First-principles data

PBE predicts that TiTaAl4 in Amm2 has an a of 4.002 Å, a length of lattice vector b of 3.932 Å and a c of 12.25 Å.
PBE predicts that MoCrSiGe in P21 has an a of 4.828 Å, a length of lattice vector b of 4.842 Å, a c of 4.840 Å, a theoretical density of 7.299 g/cm^3, a ⟨dNN⟩ of 2.438 Å and a conventional-cell β of 91.25 °.
PBE predicts that a (100) film of Fe2Ni3 (about 7 Å thick ({211} on the underlying cubic axes)) has an a of 2.513 Å, a length of lattice vector b of 6.195 Å, a ⟨dNN⟩ of 2.434 Å and a thickness excluding van der Waals radii of 6.258 Å.
PBE predicts that F substituting for O (site 2 of 2) in SbNiO3 in R3 (1 in 24) has an a of 5.386 Å, a c of 14.44 Å, an average bond length at the dopant site (4 nearest neighbors) of 2.310 Å and a ΔV/V (per-atom volumes) of 1.030 %.
PBEsol predicts that the point defect Zr(Nb) in NbCoPb in F-43m (sublattice concentration 1/8) has an a of 5.999 Å, an average bond length at the dopant site (4 nearest neighbors) of 2.650 Å and a ΔV/V (per-atom volumes) of 1.107 %.
PBEsol gives ordered Sn0.25Si0.75C in P3m1 an a of 3.199 Å and a c of 10.54 Å.
PBE gives ordered GaP0.8As0.2 in I-4 an a of 8.776 Å, a c of 5.551 Å, a theoretical density of 4.253 g/cm^3, a ⟨dNN⟩ of 2.393 Å and an average bond length from P to its 4 closest atoms of 2.388 Å.
r²SCAN gives the point defect P(N) in ZrN in P63/mmc (doped with 5.56% phosphorus) an a of 3.217 Å, a c of 5.541 Å, an average bond length at the dopant site (6 nearest neighbors) of 2.442 Å and a ΔV/V (per-atom volumes) of 2.889 %.